DFT results

1. Zr$_{3}$SSe$_{3}$Te$_{2}$ [Cm, #8]: rev-vdW-DF2 electronic density of states near the Fermi level (within about 0.2 eV) 0.167 states/eV per atom
2. V5Mn4Cu [P4/mmm], at 3 GPa: PBEsol electronic density of states near the Fermi level (within about 0.2 eV) 0.567 states/eV per atom
3. Y2CuZn4Ga3 [P-4m2]: rev-vdW-DF2 electronic density of states near the Fermi level (within about 0.2 eV) 0.347 states/eV per atom
4. Ga$_{3}$Al$_{2}$N$_{4}$Sb [Cm, #8]: GAM electronic density of states near the Fermi level (within about 0.2 eV) 0.157 states/eV per atom
5. V2NiAl2B2 [Cmmm], -3% biaxial strain in the (001) plane: PBEsol electronic density of states near the Fermi level (within about 0.2 eV) 0.590 states/eV per atom, elastic strain energy 23.60 meV per atom, average of the two in-plane principal stresses (tension taken as positive) -12.21 GPa
6. epsilon-niobium mononitride, at 6 GPa: SCAN electronic density of states near the Fermi level (within about 0.2 eV) 0.509 states/eV per atom
7. PbGe$_{9}$ [I-4m2, #119], +0.5% biaxial strain in the (100) plane: GFN1-xTB (tight binding) electronic density of states near the Fermi level (within about 0.2 eV) 0.084 states/eV per atom, elastic strain energy 0.415 meV per atom, average of the two in-plane principal stresses (tension taken as positive) 0.498 GPa
8. PtIrGeSi [Pm, #6], -0.75% biaxial strain in the (010) plane: PBEsol electronic density of states near the Fermi level (within about 0.2 eV) 0.149 states/eV per atom, elastic strain energy 1.769 meV per atom, average of the two in-plane principal stresses (tension taken as positive) -2.481 GPa
9. Co4Ni3Ga [I4/mmm], on the lattice of Pt4Ni3Ga: MS-PBEl electronic density of states near the Fermi level (within about 0.2 eV) 0.949 states/eV per atom, spin polarization around the Fermi energy -59.92 %, maximum local spin moment 1.798 Bohr magnetons
10. Rh$_{2}$PbAs [Pmc2$_{1}$, #26]: TM electronic density of states near the Fermi level (within about 0.2 eV) 0.309 states/eV per atom
11. Cu$_{3}$Pd$_{3}$In$_{2}$SnSb [Pm, #6], +1.5% biaxial strain in the (001) plane, other dimensions held: PBEsol electronic density of states near the Fermi level (within about 0.2 eV) 0.293 states/eV per atom, average of the two in-plane principal stresses (tension taken as positive) 3.682 GPa
12. Sc$_{4}$TiCd$_{5}$ [P4/mmm, #123], +1% biaxial strain in the (110) plane: PBEsol electronic density of states near the Fermi level (within about 0.2 eV) 1.100 states/eV per atom, spin polarization around the Fermi energy -2.65 %, maximum local spin moment 0.402 Bohr magnetons, elastic strain energy 2.077 meV per atom, average of the two in-plane principal stresses (tension taken as positive) 1.596 GPa